r²SCAN on HSE06 geometries predicts that a defect pair of boron on a lattice site and oxygen on a lattice site in diamond (C) (charge 0, spin 1/2, about Cs symmetry, nucleus: C with 4 C at 1.48 to 1.55 Å, 1.48 Å from the atom with the most spin) (remark: in a test radical the isotropic part was over 25% off the all-electron value) has an isotropic ¹³C hyperfine coupling a of -28.4 MHz and an axial ¹³C hyperfine coupling b (A∥ = a + 2b) of 1.07 MHz.

HSE06 on r²SCAN geometries gives an O atom (bonded to 1 In and 2 Ga; 2.90 Å from the defect) at an O vacancy holding one H (charge -1; as H on metal; the missing O was bonded to 1 In and 2 Ga; nearest metals Ga at 1.8 Å, In at 2.1 Å, Ga at 2.4 Å, In at 3.0 Å and Ga at 3.6 Å) in amorphous InGaO_x (In/Ga = 1/2) (remark: such values missed their lab check; a learned potential made the glass; it may ionize in a larger cell; metals trap two of the electrons, and in HSE06 such forms are almost never as stable as charge +1) a quadrupole coupling C_Q of ¹⁷O of 5.61 MHz.

G0W0@ωB97X-D3(BJ)//ωB97X-D3(BJ) predicts that gaseous Hf(EtCp)(NMe2) (name: (dimethylamido)(ethylcyclopentadienyl)hafnium) (remark: not checked against measurements; spin-contaminated) has a binding energy of occupied level 13 (counted from the highest, with levels of like energy grouped) of 15.2 eV, a binding energy of occupied level 14 (counted from the highest, with levels of like energy grouped) of 15.5 eV, a binding energy of occupied level 15 (counted from the highest, with levels of like energy grouped) of 16.8 eV, a binding energy of occupied level 16 (counted from the highest, with levels of like energy grouped) of 17.6 eV, a binding energy of occupied level 17 (counted from the highest, with levels of like energy grouped) of 18.0 eV and a binding energy of occupied level 18 (counted from the highest, with levels of like energy grouped) of 19.5 eV.

DFT-r2SCAN gives Ca on Hf's site next to interstitial Cu in monoclinic HfO2 in P21/c (charge -1, atom: Cu with 4 O at 1.88 to 2.37 Å, 3 Hf at 2.63 to 2.84 Å and 1 Ca at 2.68 Å, part of the defect) a Bader charge of Cu (ground state) of 0.63 e.

RPBE predicts that phosphorus hopping between interstitial positions in Co in #194 (ferromagnetic, at the highest saddle for diffusion within the (001) plane, P next to 6 Co, host Co displaced off the lattice sites) has a shortest P-Co distance of 1.97 Å, a distance of P from the nearest ideal Co site (a vacated one) of 0.98 Å and a length of P's hop of 1.35 Å.

r²SCAN+rVV10 on rescaled r²SCAN geometries gives the bound F–vacancy pair, with the vacancy on the Si site, in WSi<sub>2</sub> in #139 (F next to 1 W and 4 Si) (remark: not checked against measurements) a binding energy of interstitial F to the vacancy (positive if they attract, without zero-point energy) of 4.36 eV and a binding energy of interstitial F to the vacancy (positive if they attract, with zero-point energy from r2SCAN) of 4.39 eV.

DFT-HSE06 predicts that Ti on La's site in hexagonal La2O3 in P-3m1 (charge +2, spin 1/2, about Cs symmetry, nucleus: Ti with 4 O at 1.82 to 1.84 Å, part of the defect, 3.32 Å from the atom with the most spin) (remark: transition-metal guests' couplings missed their lab check) has a principal ⁴⁷Ti hyperfine value (smallest in size) of 0.58 MHz, a principal ⁴⁷Ti hyperfine value (middle in size) of 0.84 MHz, a principal ⁴⁷Ti hyperfine value (largest in size) of 0.88 MHz and a core-polarization part of the isotropic ⁴⁷Ti hyperfine coupling of -0.34 MHz.

DFT-HSE06 gives a defect pair of a gallium atom occupying an aluminum lattice site and a magnesium atom occupying an aluminum lattice site in α-Al<sub>2</sub>O<sub>3</sub> (charge 0, spin 1/2, about C1 symmetry, nucleus: Al with 6 O at 1.83 to 2.00 Å, 1.95 Å from the atom with the most spin) (remark: the isotropic part lacks core polarization) a principal ²⁷Al hyperfine value (smallest in size) of -11.7 MHz, a principal ²⁷Al hyperfine value (middle in size) of -14.2 MHz and a principal ²⁷Al hyperfine value (largest in size) of -14.5 MHz.

PBEsol on r²SCAN+rVV10 geometries gives Fe in place of Ga at the 180° domain wall on (21-30) in wurtzite GaN (an IDB* with a kink every 2½ cells, whose step moves those kinks, charge 0, one defect per 87 Å² of wall) (remark: not checked against measurements) a binding energy to the wall (positive if they attract) of 0.089 eV and a size of its energy difference between the two domains of 0.000 eV.

RPBE//r²SCAN+rVV10 predicts that a neutral Ca atom on Ga's site in GaN (0001) face covered with adsorbed hydrogen (H on three top atoms in four, 1.05 nm² cell) (remark: r2SCAN+rVV10 missed its lab check; includes a rearrangement of the surface; may include the trapping of the dopant's carrier; the polar slab has an unscreened field) has a segregation energy from the fifth atomic layer to the top atomic layer (a threefold site) (negative if favourable) of -1.69 eV and a segregation energy from the fifth atomic layer to the third atomic layer (negative if favourable) of 0.01 eV.

HISS predicts that an osmium atom occupying a titanium lattice site in tetragonal SrTiO<sub>3</sub> in #140 (net spin 2 μB at charge 0 and 1 μB at charge -1) (remark: depends on the cell's size; may include a distortion of the host itself; such values missed their lab check) has an emission width at 0 K (hole capture at charge -1) of 0.51 eV.

LAK on r²SCAN geometries predicts that an O atom (bonded to 2 In, 1 Ga and 1 Zn; 3.84 Å from the defect) at interstitial H (charge -1; as H on metal; nearest metals Zn at 1.9 Å, In at 1.9 Å, Zn at 2.1 Å, Zn at 2.2 Å and In at 3.4 Å) in a-InGaZnO (In:Ga:Zn = 2:1:3) (remark: such values missed their lab check; a learned potential made the glass; usually not the lowest form at this charge; includes a lasting rearrangement of the glass) has a quadrupole coupling C_Q of ¹⁷O of 1.77 MHz.

ωB97M-V/C-PCM//B3LYP-D4 with no outer waters gives the reaction [Pd(C<sub>2</sub>H<sub>4</sub>NO<sub>2</sub>)(H<sub>2</sub>O)<sub>2</sub>]⁺ + C<sub>2</sub>H<sub>4</sub>NO<sub>2</sub>⁻ ⇌ [Pd(C<sub>2</sub>H<sub>4</sub>NO<sub>2</sub>)<sub>2</sub>] + 2 H<sub>2</sub>O in aqueous solution (ligand, in any protonation state: glycinate) (remark: the same calculation in ωB97M-V/SMD missed its lab check; a structure keeps a stray imaginary mode) a log10 of the binding constant at 25 °C of 25.9.

DFT-HSE06 predicts that an O vacancy near the interface of amorphous Al2O3 on ZnO(11-20) (0.5 Å into the ZnO from interface 1, at a site bonded to 1 Al + 3 Zn) (remark: one site in one model; this method missed its lab check) has an isotropic Zn-67 hyperfine coupling of the atom with the most spin (charge state +1) of 199.7 MHz.

DFT-r2SCAN gives a gallium atom occupying a zinc lattice site in MgZn<sub>7</sub>Se<sub>8</sub> in #216 (an ordered alloy, on the 24g site with 4 Se neighbours at a mean 2.46 Å) a distance from the Ga atom to its nearest neighbour, Se (charge +1) of 2.42 Å and a displacement of the Ga atom from the lattice site (charge +1) of 0.00 Å.

ωB97M-V/C-PCM//B3LYP-D4 predicts that the aqueous cleavage of the Si-Si bond of SiH2-Si on an edge of a ten-atom cage cut from silicon and capped with H, as on a (100) face (a cluster model of silicon) by HF2⁻ with NH4⁺ (3 further explicit waters, etchant at 1 mol/L, its parts already together, associative path) (remark: this method missed its lab check; no saddle was found, so a constrained structure stands in for it) has a Gibbs energy of the second transition state relative to the separated reactants (Si-Si breaks, 25 °C) of 106.2 kJ/mol.

r²SCAN on HSE06 geometries gives N on O's site next to a vacancy of O in rutile GeO2 in P42/mnm (charge 0, spin 1/2, about C2v symmetry, nucleus: O with 3 Ge at 1.88 to 1.92 Å, 3.52 Å from the atom with the most spin, mean of 2 alike) (remark: this charge is never the stable one) a quadrupole coupling eQVzz/h of ¹⁷O of 8.41 MHz and a net spin on the atom (in its Voronoi cell) of 0.019 electrons.

DFT-PBEsol gives the step along [1-12] on the (110) surface of Ir in Fm-3m (unreconstructed, one layer high, from the vicinal (11 9 -1) surface with terraces 11.1 Å wide, for the Ir atom with 10 neighbours within 3.25 Å) an outward displacement from the bulk site (normal to the vicinal surface) of 0.02 Å, a mean change in its bond lengths from the bulk of -0.5 % and a centre of its occupied d states (relative to the Fermi level) of -3.41 eV.

optB86b-vdW predicts that a 6-layer stack of BN in Ab Bc Ca Ab Ca Ab stacking (sites lettered from the bottom, anions in capitals) (remark: not checked against measurements) has a mean electrostatic potential at layer 2's atoms minus layer 1's (from the bottom) of 163.2 mV, a mean electrostatic potential at layer 3's atoms minus layer 2's (from the bottom) of 147.3 mV, a mean electrostatic potential at layer 4's atoms minus layer 3's (from the bottom) of 140.1 mV, a mean electrostatic potential at layer 5's atoms minus layer 4's (from the bottom) of -135.6 mV and a mean electrostatic potential at layer 6's atoms minus layer 5's (from the bottom) of 112.4 mV.

DFT-HSE06 predicts that a defect pair of a phosphorus atom occupying a silicon lattice site and a carbon-site vacancy in 4H-SiC (on the quasi-cubic site of C and the quasi-cubic site of Si, net spin 0 μB at charge +1 and 1 μB at charge 0, in a metastable form at charge +1) (remark: such values missed their lab check) has a relaxation energy (charge +1, from the geometry of charge 0) of 0.53 eV, a Huang Rhys factor (charge +1, from the geometry of charge 0) of 13, an effective phonon energy (charge +1, along the +1/0 configuration coordinate) of 37 meV, a relaxation energy (charge 0, from the geometry of charge +1) of 0.51 eV, a Huang Rhys factor (charge 0, from the geometry of charge +1) of 11 and an effective phonon energy (charge 0, along the +1/0 configuration coordinate) of 39 meV.

LAK on r²SCAN geometries gives a Ga atom (bonded to 4 O; 3.41 Å from the defect) at interstitial H (charge +1; as a hydroxyl; nearest metals Ga at 2.3 Å, Ga at 2.6 Å, In at 2.7 Å, Zn at 3.0 Å and Ga at 3.2 Å) in a-InGaZnO (In:Ga:Zn = 1:4:1) (remark: such values missed their lab check; a learned potential made the glass) a quadrupole coupling C_Q of ⁷¹Ga of -14.8 MHz.

DFT-HSE06 gives Co on Ge's site in diamond-cubic Ge in Fd-3m (at the measured lattice, charge -2, spin 3/2, about Td symmetry, nucleus: Ge with 4 Ge at 2.45 to 2.46 Å, 8.01 Å from the atom with the most spin, mean of 12 alike) (remark: the isotropic part lacks core polarization) an isotropic ⁷³Ge hyperfine coupling a of -1.29 MHz and an axial ⁷³Ge hyperfine coupling b (A∥ = a + 2b) of -0.07 MHz.

r²SCAN on HSE06 geometries gives Zn on Si's site next to interstitial Co in diamond cubic Si in Fd-3m (charge -1, spin 1, about C3v symmetry, nucleus: Si with 4 Si at 2.35 to 2.36 Å, 4.6 Å from the atom with the most spin, mean of 3 alike) (remark: the isotropic part lacks core polarization) an isotropic ²⁹Si hyperfine coupling a of -4.55 MHz and an axial ²⁹Si hyperfine coupling b (A∥ = a + 2b) of -0.61 MHz.

rev-vdW-DF2 predicts that the band of the C-C stretch of CH3 bonded to C (mixed with the Si-N stretch of NH bonded to Hf and Si; N-C stretch of CH2 bonded to C and N; the lower in wavenumber of 2 such; one mode per cell) at the reacting site before the step N-Hf(NH2)(NEtMe)2* + NH3 → N-Hf(NH2)2(NEtMe)* + HNEtMe (earlier: Hf(NEtMe)4 binds at N-H and loses NEtMe as HNEtMe, then NH3 replaces the grafted group's NEtMe with NH2, releasing HNEtMe) on NH<sub>2</sub>/NH-terminated β-Si<sub>3</sub>N<sub>4</sub>(0001) (6.0 NH<sub>2</sub> nm⁻², 6.0 NH nm⁻²) (1.5 nm² cell) has a mean length of the stretching bonds of 1.535 Å.